DFT results

| Compound | Symmetry | Functional | Volume per atom [Å3/atom] |
|---|---|---|---|
| Cu1 O6 Si2 Zn1 | R3 | SevenNet-l3i5 (machine-learned potential) | 9 |